crystal & symmetry & case & functional & remark & result \\
\hline
near-interface O vacancy with added NH, for a-Al$_2$O$_3$ on a-InGaZnO$_4$ & - & 0.4 Å into the amorphous Al2O3 from interface 2 & HSE06 & one site in one model; the passivant doesn't stay bonded at the defect; this method missed its lab check & isotropic HFCC (14N) of the atom with the largest spin population, charge state +5 40.9 MHz \\
a-GaZnO (Ga:Zn = 1:1) & - & Zn atom (bonded to 4 O; 3.64 Å from the defect) at interstitial H (charge -1; as H on metal; nearest metals Zn at 1.6 Å, Zn at 1.7 Å, Ga at 2.8 Å, Ga at 3.3 Å and Zn at 3.4 Å) & r2SCAN & not checked against measurements; a learned potential made the glass; usually not the lowest form at this charge; includes a lasting rearrangement of the glass; without the cell's charged background, about 0.2 eV higher per unit of positive charge; with the core hole its sign may differ & initial-state Zn 1s core-level binding energy shift relative to the Zn average in the defect-free film -0.15 eV; ΔE$_B$(Zn 1s, initial state) with respect to the same site in the defect-free cell 0.17 eV \\
reaction Ti(CH3CH(CH3)O)4* → Ti(CH3CH(CH3)O)3(CH3C(CH3)O)* + H* on Si-terminated C54-TiSi2(111) precovered with 8.8 Si per nm² & - & 1.82 nm² cell & r2SCAN+rVV10//rev-vdW-DF2 & the same calculation in rev-vdW-DF2 missed its lab check on clean surfaces' barriers; the barrier may be too high, as the path starts above the reactants' lowest state; the search may have missed a lower arrangement of the layer; it binds differently on the clean surface & E$_{TS}$(covered) − E$_{TS}$(clean), both relative to the gas phase 0.67 eV \\
Ta2C & P-3m1 & interstitial Cl, another low site, Cl takes a site of C and pushes that atom out, Cl next to 6 Ta and 1 C, host C displaced off the lattice sites, 0.22 Å from the nearest ideal C site & RPBE on rescaled r2SCAN geometries & not checked against measurements; the lowest interstitial has a host atom off its site, which may take a high barrier to reach & energy relative to r2SCAN's most stable site (Cl next to 6 Ta, host C displaced off the lattice sites), without zero-point energy 0.18 eV \\
initially bare (001)-oriented monoclinic WO$_3$ with 3.7 × 10¹⁴ S atoms/cm² incorporated in place of O & - & reaction O(surface) + H2S(g) → S(surface) + H2O(g), 1.08 nm² cell & HSE06//r2SCAN+rVV10 & not checked against measurements & mean energy change of the reaction on going from zero to this coverage 0.14 eV; mean reaction energy between 2.8 nm⁻² and this coverage 0.14 eV \\
hafnon (hafnium silicate) & - & lanthanum on the hafnium site complexed with yttrium on the hafnium site, charge 0, spin 1, about C1 symmetry, nucleus: O with 1 Si at 1.66 Å and 2 Hf at 2.18 to 2.29 Å, 2.26 Å from the atom with the most spin & HSE06 & the defect's images may have set the spin's place & a$_{iso}$(¹⁷O) -26.2 MHz; ¹⁷O anisotropic HFCC A$_{aniso}$ (A∥ = A$_{iso}$ + 2A_aniso) -27.4 MHz; ¹⁷O C$_Q$ 4.02 MHz; nuclear quadrupole coupling asymmetry η 0.83; site spin magnetisation (Voronoi-cell integration) 0.326 electrons; s-orbital spin population in the atom's PAW sphere 0.009 electrons \\
MoOF$_4$* dissociation to MoF$_4$* + O* on Si/Mo(110) with 10.7 Si atoms/nm² & - & 1.12 nm² cell & RPBE//rev-vdW-DF2 & the path may rise further; only an estimate, as no saddle converged; further bonds break past the saddle & E$_a$ from the adsorbed reactant 0.35 eV; E$_{TS}$ − E(gas-phase reactant) 0.12 eV \\
4H-SiC & P63mc & Ge on Si's site next to a vacancy of C, on the hexagonal site of Si and the quasi-cubic site of C, net spin 1 μB at charge +1 and 0 μB at charge 0 & HISS & a lower electronic state was found; such barriers missed their lab check, and real ones can be far lower & Marcus barrier for conduction-band electron capture by the +1 charge state 0.26 eV; hole capture barrier E$_b$ (classical, CCD, initial charge state q = 0) 0.75 eV; non-radiative hole-capture barrier by Marcus theory, starting from charge state 0 0.60 eV \\
germanium (100) surface in the 2×1 reconstruction with one chlorine atom at each end of every dimer & - & etch step (*Ge)2GeCl2 + H2O(g) → (*Ge)GeCl2(OH) + *GeH (H2O breaking the Ge-Ge back bond; once the site has reacted with 1 Cl2), 1.28 nm² cell & RPBE//r2SCAN+rVV10 & r2SCAN+rVV10 missed its lab check on barriers; a higher saddle may lie on the way; includes the strain of a crowded layer; the saddle covers only a later part of the step & activation barrier relative to the adsorbed reactants 0.44 eV; ΔE‡ measured from the separated reactants 0.69 eV; overall energy barrier (largest rise from any state to a later one) 0.69 eV \\
corundum (alumina) & - & hafnium on the aluminum site complexed with zinc on the aluminum site, charge +1, spin 1/2, about C1 symmetry, nucleus: Al with 6 O at 1.83 to 1.99 Å, 1.95 Å from the atom with the most spin & DD-PBE0 on HSE06 geometries & HSE06, which gave the structure, may spread the hole too far; the isotropic part lacks core polarization & ²⁷Al isotropic hyperfine coupling constant -15.4 MHz; b(²⁷Al) = (A$_∥$ − A$_{iso}$)/2 0.80 MHz \\
clean Co(0001) & - & I atom (bonded to 3 Co of the surface) of reacted HI (split into I (on Co) and H (on Co)), coverage 1.19 per nm² & r2SCAN ΔSCF on r2SCAN+rVV10 geometries & its lab check passed, but had no case like this; other products may be lower & I 3d5/2 binding energy (referenced to the Fermi level, calibrated to one measured line) 619.59 eV \\
a-GaZnO (Ga:Zn = 2:1) & - & O atom (bonded to 2 Ga and 1 Zn; 2.93 Å from the defect) at interstitial H (charge -1; as H on metal; nearest metals Ga at 1.5 Å, Ga at 3.3 Å, Zn at 3.3 Å, Ga at 3.3 Å and Ga at 3.4 Å) & HSE06 on r2SCAN geometries & such values missed their lab check; a learned potential made the glass; usually not the lowest form at this charge; includes a lasting rearrangement of the glass & C_Q(¹⁷O) 6.36 MHz \\
F/NH-terminated β-Si$_3$N$_4$(0001) (6.0 F/nm², 6.0 NH/nm²) & - & etch step (*N)2(*NH)SiF + CH3F(g) → (*N)2SiF2 + *NH(CH3) (CH3F breaking the Si-N back bond (to *NH)), 1.50 nm² cell & HSE06-D3(BJ)//r2SCAN+rVV10 with a ωB97M-V cluster correction & not checked against measurements; the path runs on past a lower adduct & energy change on forming the product from the separated reactants 2.03 eV \\
second transition state of water-phase Si-N scission in the silicon nitride model Si(NH$_2$)(OH)$_2$-NH$_2$ by a HF/H$_3$PO$_4$ etchant & - & 3 further explicit waters, etchant at 1 mol/L, its parts already together, associative path; at this point: Si-F forms and 2 H transfers & B3LYP-D4/C-PCM & - & r(Si–N_leaving) 1.937 Å; abs(ν$_{imag}$) 160 cm-1; length of the partially formed Si-F bond 2.411 Å; angle between the incoming and leaving groups at the reaction center 82 deg \\
diamond cubic Si & Fd-3m & Pt on Si's site next to Sn on Si's site, charge -1, spin 1/2, about C1 symmetry, nucleus: Si with 1 Pt at 2.31 Å and 3 Si at 2.32 to 2.38 Å, 2.31 Å from the atom with the most spin & r2SCAN on HSE06 geometries & sensitive to the k-mesh & site spin magnetisation (Voronoi-cell integration) 0.138 electrons \\
adatom of tungsten on the C11b WSi$_2$(112) surface with silicon as the topmost layer & - & top atoms shifted to the lowest form found in the cut's own cell & PBEsol + transition-state theory with r2SCAN vibrations & the same calculation in r2SCAN missed its lab check on pure metals' adatoms; its lowest form is W on Si's site plus Si adatom; a lower path may exist; may depend on the cell's size; this form of the face wouldn't be stable in equilibrium & base-10 logarithm of the defect diffusion coefficient (cm²/s) parallel to [11$\bar{1}$] at 300 °C -14.8 \\
gaseous SnMe2(NMe2) & - & name: (dimethylamido)dimethyltin & binary-encounter-Bethe (BEB) theory on G0W0 levels//ωB97X-D3(BJ) & not checked against measurements & electron-impact total ionization cross section (TICS) at 8 eV 0.165 Å²; electron-impact total ionization cross section (TICS) at 10 eV 0.814 Å²; electron-impact total ionization cross section (TICS) at 12 eV 1.87 Å²; electron-impact total ionization cross section (TICS) at 15 eV 3.97 Å²; electron-impact total ionization cross section (TICS) at 20 eV 8.65 Å²; electron-impact total ionization cross section (TICS) at 30 eV 14.9 Å² \\
AlN(0001) with 75% of a monolayer of F, counted per top Al atom & - & recoil ejection of AlF2 from the surface, kick along the outward normal to the group AlF2 as a whole with ligands that it shared with its neighbours, which has 3 Al-N and 2 F-Al bonds to the surface and whose Al lies 1.69 Å below the highest atom, 1.00 nm² cell at 0 K & r2SCAN+rVV10 on r2SCAN geometries & not checked against measurements & frozen-fragment dissociation energy for loss of neutral AlF$_2$ 14.17 eV \\
α-quartz SiO$_2$(0001) covered with geminal silanols at a density of 9.7 nm⁻² & - & band of the symmetric C-H stretch of CH3 bonded to Si (3 modes per cell) at the reacting site after the step O-H* + SiMe3(NMe2) → O-SiMe3* + HNMe2, 1.4 nm² cell & PBEsol & the product may have lower forms & mean bond distance of the stretching bonds 1.103 Å \\
polar orthorhombic Hf$_{0.5}$Zr$_{0.5}$O$_2$ (space group 29) with cation-site Tb at 6.25% and compensating O vacancies on 1.56% of the O sublattice & - & stress-free, one quasi-random Hf15Zr15Tb2O63 cell, uniform polarization reversal with the polar and spacer layers swapping roles & LDA & not checked against measurements & polarisation switching barrier 42.3 meV per formula unit; relative energy of the reversed state (initial state = 0, dopants not redistributed) 19.0 meV per formula unit; ferroelectric polarization P$_s$ along c, half of the total reversal 2P_s 51.0 μC cm⁻² \\
zincblende Al$_{0.75}$Sc$_{0.25}$N with 8.33% of the cations replaced by Ti and 8.33% of the anions by C & - & stress-free, one quasi-random Al32Sc12Ti4C4N44 cell & LDA & not checked against measurements & lattice parameter a 4.488 Å \\
antiparallel bilayer of GaSe-type AlSe on GaSe with its upper layer shifted 1/6 of the cell's long diagonal from AbbA AccA stacking & - & sites lettered from the bottom, anions in capitals, strained to a common lattice, AbbA BaaB is at 1/3 & r2SCAN+rVV10 & not checked against measurements & E − E(AbbA BaaB) 38.68 meV per unit cell; van der Waals gap (distance between facing atomic planes) 3.694 Å; electrostatic potential offset between vacuum plateaus (top minus bottom) 19.0 mV \\
a free-standing (111) film of 6 cation layers cut from polar orthorhombic (Pca21) HfO2 & - & polar axis c, with 1 × (OH⁻ added on the positive face and H⁺ added on the negative face), doped with 1 Al for Hf and 1 interstitial H per 45 Å² cell, dopants in the outermost cation layer at the polarization's negative face & r2SCAN+rVV10 & not checked against measurements; includes a lasting rearrangement of the host & mean doping-induced bond-vector change in cation layer 1 from the positive polar face 0.00 Å; mean doping-induced bond-vector change in cation layer 2 from the positive polar face 0.00 Å; mean doping-induced bond-vector change in cation layer 3 from the positive polar face 0.00 Å; mean doping-induced bond-vector change in cation layer 4 from the positive polar face 0.02 Å; mean doping-induced bond-vector change in cation layer 5 from the positive polar face 0.13 Å; mean doping-induced bond-vector change in cation layer 6 from the positive polar face 0.76 Å \\
HZO & Pc & scandium on the hafnium site complexed with scandium on the hafnium site, polar orthorhombic phase, Hf and Zr in alternate (001) planes, charge -1, spin 1/2, about C1 symmetry, nucleus: Sc with 7 O at 2.11 to 2.31 Å, part of the defect, 2.15 Å from the atom with the most spin & r2SCAN on HSE06 geometries & transition-metal guests' couplings missed their lab check; this charge is never the stable one & scandium-45 isotropic hyperfine constant -18.3 MHz; (A$_∥$ − a$_{iso}$)/2 for the ⁴⁵Sc nucleus -0.27 MHz \\
Si vacancy with added H near the interface of HfO$_2$ on Si(001) & - & 3.1 Å into the Si from interface 1, the upper (001) face of Si against HfO2 & HSE06 & one site in one model; the passivant doesn't stay bonded at the defect; includes a wider rearrangement of the stack; the defect moves or rebonds away from this site; its depth differs with its charge; this method missed its lab check & E$_t$ − E$_v$ (+2/+1), Si 0.72 eV; E$_t$ − E$_v$ (+2/0), Si 0.82 eV; E$_t$ − E$_v$ (+1/-1), Si 0.83 eV \\
elementary step CHC* + * → C2* + H* on NiAl(100) with Al termination & - & - & harmonic transition-state theory on r2SCAN+rVV10//rev-vdW-DF2 & the same calculation in rev-vdW-DF2 missed its lab check on barriers & log10 of the forward rate constant in s⁻¹ at 200 °C 1.7; log10 of the forward rate constant in s⁻¹ at 300 °C 3.8; log10 of the forward rate constant in s⁻¹ at 400 °C 5.2; log10 of the reverse rate constant in s⁻¹ at 300 °C, per site at unit coverages 5.0 \\
amorphous-phase InGaZnO$_4$ & - & In atom (bonded to 5 O and 1 H; to 6 O without the defect; 2.35 Å from the defect) at an O vacancy with one H 3.4 Å away (charge -1; as H on metal; the missing O was bonded to 3 In and 1 Ga; the metals nearest to the vacant site are Ga at 1.5 Å, Zn at 1.9 Å, Ga at 2.2 Å, Zn at 3.2 Å and Ga at 3.3 Å) & LAK on r2SCAN geometries & such values missed their lab check, which had only other elements; a learned potential made the glass; metals trap two of the electrons, and in HSE06 such forms are almost never as stable as charge +1 & ¹¹⁵In quadrupolar coupling constant C_Q -183 MHz \\
gas-phase reaction RhH(CO)$_4$ + HBr → RhBr(CO)$_4$ + H$_2$ & - & - & ωB97M-V on a saddle from the learned potential OrbMol-v2 & not checked against measurements; DFT didn't confirm this saddle & relative electronic energy ΔE of the singlet TS (separated reactants as zero) 122.4 kJ mol⁻¹ \\
hexagonal niobium nitride & P$\bar{6}$m2 & oxygen in an interstitial position, most stable site, O next to 3 Nb and 6 N & r2SCAN & rough, from a coarse k-mesh & V$_{rel}$ 10.1 Å^3 \\
fluorinated m-HfO$_2$(001) with 7.6 bridging F/nm² & - & F atom (bonded to 3 Hf of the surface) of reacted F2 (split into 2 × F (on Hf)), coverage 0.95 per nm² & r2SCAN+rVV10 & one of several forms of this termination; the surface is metastable, as it has a lower form; other products may be lower & shortest F(adsorbate)–Hf(surface) bond length 2.09 Å; F-Hf bond length to surface (max) 2.52 Å; height z (z = 0 at the top heavy atom of the adsorbate-free surface) -1.7 Å \\
reaction Rh(C2H4)2(Cp)* → Rh(C2H4)2* + (Cp)* on Rh(111) precovered with 5.1 O per nm² & - & 1.57 nm² cell & rev-vdW-DF2 & this method missed its lab check on clean surfaces' barriers; only an estimate, as no saddle converged & E$_a$ from the adsorbed reactant 1.00 eV \\
Al(CH$_3$)$_2$Cl* → Al(CH$_3$)Cl* + CH$_3$* step on a mixed Al/Co-terminated CoAl(110) slab carrying 6.6 co-adsorbed CO per nm² & - & 0.91 nm² cell & RPBE//rev-vdW-DF2 & the saddle has no imaginary mode on a rigid slab; the layer rearranges into a higher form than its reference, and a lower one may exist; the reactant is unbound in this method, so this means little & E$_a$ from the adsorbed reactant 0.87 eV \\